DFT results

Q: What does r²SCAN molecular dynamics give for the recoil ejection of HfCl from the surface of chlorinated monoclinic-phase HfO2(-111), 2.3 nm⁻² terminal Cl plus 6.9 nm⁻² bridging Cl (Hf at z_top − 2.16 Å (z_top = highest atom), HfCl kicked as one unit along the outward normal with its shared ligands, bonded to the surface via 4 Hf-O, 2 Hf-Cl and 2 Cl-Hf, A = 1.31 nm², T = 0 K) (remark: not checked against measurements)?
A: The outward translational energy of desorbed HfCl2O (estimated, 24.13 eV recoil) is 2.04 eV, the outward translational energy of desorbed HfCl2O (estimated, 25.46 eV recoil) is 2.26 eV and the outward translational energy of desorbed HfCl2O (estimated, 26.86 eV recoil) is 0.97 eV.